ωB97M-V//PBE0-D3(BJ) predicts that the gas-phase reaction NbPhF4 → NbF4 + Ph (remark: not checked against measurements) has a bond dissociation enthalpy (BDE) at 298 K of 270.9 kJ/mol, a Δ_rG (298 K, 1 bar) of 215 kJ/mol, a Δ_rG (500 K, 1 bar) of 175 kJ/mol and a Δ_rG (700 K, 1 bar) of 135 kJ/mol. ωB97M-V//PBE0-D3(BJ) gives the gas-phase reaction Co(tfac)2 → Co(tfac) + tfac (tfac: trifluoroacetylacetonato) (remark: not checked against measurements) a bond dissociation enthalpy (BDE) at 298 K of 443.8 kJ/mol, a Δ_rG (298 K, 1 bar) of 382 kJ/mol, a Δ_rG (500 K, 1 bar) of 338 kJ/mol and a Δ_rG (700 K, 1 bar) of 294 kJ/mol. ωB97M-V//PBE0-D3(BJ) gives the gas-phase reaction WO2 → WO + O (remark: not checked against measurements; unsure, as CCSD(T) disagrees; spin-contaminated; spin-orbit coupling is treated only roughly; a ground state's spin is unsure) a bond dissociation enthalpy (BDE) at 298 K of 632.4 kJ/mol, a Δ_rG (298 K, 1 bar) of 596 kJ/mol, a Δ_rG (500 K, 1 bar) of 571 kJ/mol and a Δ_rG (700 K, 1 bar) of 545 kJ/mol. ωB97M-V//PBE0-D3(BJ) gives the gas-phase reaction GeMe2F2 → GeMe2F + F a bond dissociation enthalpy (BDE) at 298 K of 554.5 kJ/mol, a Δ_rG (298 K, 1 bar) of 510 kJ/mol, a Δ_rG (500 K, 1 bar) of 480 kJ/mol and a Δ_rG (700 K, 1 bar) of 450 kJ/mol. ωB97M-V//PBE0-D3(BJ) predicts that the gas-phase reaction Hf(NMe2)3(dmae) → Hf(NMe2)3 + dmae (dmae: 2-dimethylaminoethoxo) (remark: not checked against measurements) has a bond dissociation enthalpy (BDE) at 298 K of 546.4 kJ/mol, a Δ_rG (298 K, 1 bar) of 480 kJ/mol, a Δ_rG (500 K, 1 bar) of 434 kJ/mol and a Δ_rG (700 K, 1 bar) of 388 kJ/mol. PBE0-D3(BJ) gives the gas-phase reaction Si(OH)(OMe)3 → Si(OMe)3 + OH (remark: not checked against measurements) a bond dissociation enthalpy (BDE) at 298 K of 550.4 kJ/mol and a reaction entropy at 298 K and 1 bar of 159 J/(mol K). ωB97M-V//PBE0-D3(BJ) gives the gas-phase reaction NbCl4(OiPr) → NbCl4 + OiPr (remark: not checked against measurements; unsure, as CCSD(T) disagrees) a bond dissociation enthalpy (BDE) at 298 K of 316.3 kJ/mol, a Δ_rG (298 K, 1 bar) of 260 kJ/mol, a Δ_rG (500 K, 1 bar) of 220 kJ/mol and a Δ_rG (700 K, 1 bar) of 181 kJ/mol. ωB97M-V//PBE0-D3(BJ) predicts that the gas-phase reaction Mo(cod)(CO)4 → Mo(CO)4 + cod (cod: 1,5-cyclooctadiene) (remark: not checked against measurements) has a bond dissociation enthalpy (BDE) at 298 K of 229.9 kJ/mol, a Δ_rG (298 K, 1 bar) of 168 kJ/mol, a Δ_rG (500 K, 1 bar) of 124 kJ/mol and a Δ_rG (700 K, 1 bar) of 82 kJ/mol. PBE0-D3(BJ) predicts that the gas-phase reaction TaI5 → TaI4 + I has a bond dissociation enthalpy (BDE) at 298 K of 185.7 kJ/mol and a reaction entropy at 298 K and 1 bar of 143 J/(mol K). CCSD(T)//PBE0-D3(BJ) gives the gas-phase reaction Pt(Me-amd)2 → Pt(Me-amd) + Me-amd (Me-amd: N,N'-dimethylacetamidinato) (remark: not checked against measurements; the program warned about an electronic state) a bond dissociation enthalpy (BDE) at 298 K of 487.8 kJ/mol. ωB97M-V//PBE0-D3(BJ) predicts that the gas-phase reaction HfCl3(NMe2) → HfCl3 + NMe2 (remark: not checked against measurements) has a bond dissociation enthalpy (BDE) at 298 K of 399.4 kJ/mol, a Δ_rG (298 K, 1 bar) of 347 kJ/mol, a Δ_rG (500 K, 1 bar) of 310 kJ/mol and a Δ_rG (700 K, 1 bar) of 275 kJ/mol. r2SCAN-D4//PBE0-D3(BJ) predicts that the gas-phase reaction La(iPr-fmd)3 → La(iPr-fmd)2 + iPr-fmd (iPr-fmd: N,N'-diisopropylformamidinato) (remark: not checked against measurements) has a bond dissociation enthalpy (BDE) at 298 K of 449.4 kJ/mol.